formula  symmetry  theory  result
Cs2MnS2  Ibam  PBE  calculated min. direct gap 2.09 eV
CsAl3F10  Immm  r²SCAN+rVV10  net magnetization 0.00 μB/atom
Cu2F10Mn3  P-1  r²SCAN+U  enthalpy of formation -2.50 eV per atom
tantalum tetrabromide  C2/m  HSE06  calculated min. direct gap 1.89 eV
CoMnSe2  I-42d  r²SCAN  largest local moment 4.20 μ_B; magnetisation μ0M 0.25 T; energy of the lowest non-ferromagnetic order relative to the ferromagnetic state -197 meV per magnetic atom
CoNi3V  Cm  PBE  cell volume per atom 11.2 A^3/atom
Ba2MoO6Ta  P4/mmm  r²SCAN  largest local moment 1.32 μ_B; magnetisation μ0M 0.00 T; energy of the lowest non-ferromagnetic order relative to the ferromagnetic state -357.4 meV per magnetic atom
Ga2N4Zr3  R-3m  PBE  G-modulus 42 GPa; elastic modulus (E) 109 GPa